| Compound | Space group | Method | Calculated Eg (direct) [eV] |
|---|---|---|---|
| SrMgO2 | #152 | vdW-DF3-opt2 | 3.362 |